{"formula": "an N vacancy with added 2 H near the interface of Si3N4 on the polar faces of Al0.25Ga0.75N", "case": "1.2 Å into the amorphous Si3N4 from interface 1, the metal face, (0001), of Al0.25Ga0.75N against Si3N4", "xc": "hybrid DFT (HSE06)", "remark": "one site in one model; the defect moves or rebonds away from this site; not checked against measurements", "binding energy (positive if bound) relative to 2 separate atoms of interstitial H 5.7 Å into the amorphous Si3N4 (Fermi level at the VBM of Al0.25Ga0.75N) [eV]": -2.43, "binding energy (positive if bound) relative to 2 separate atoms of interstitial H 5.7 Å into the amorphous Si3N4 (Fermi level at the CBM of Al0.25Ga0.75N) [eV]": -1.93}